Computed values

compound; symmetry; case; theory; remark; result
HfAu₃; Pmmn; orientation-averaged, single crystal, fully diffuse surfaces, a < b; PBEsol + a Boltzmann size-effect model; "not checked against measurements; its bulk resistivity comes from a calculation that missed its lab check"; "ρ_film (5 nm, 295 K) 38.4 micro-ohm cm; ρ_film (10 nm, 295 K) 30.2 micro-ohm cm; ρ_film (20 nm, 295 K) 25.9 micro-ohm cm; ρ_film (50 nm, 295 K) 23.4 micro-ohm cm"
LiIr₃; Imm2; single-crystalline, (100) top surface, in-plane current with I ⟂ [001], specularity parameter p = 0 at all surfaces; r2SCAN + a Boltzmann size-effect model; "not checked against measurements; its bulk resistivity comes from a calculation that missed its lab check"; "ρ_film (5 nm, 295 K) 33.5 micro-ohm cm; ρ_film (10 nm, 295 K) 28.2 micro-ohm cm; ρ_film (20 nm, 295 K) 25.4 micro-ohm cm"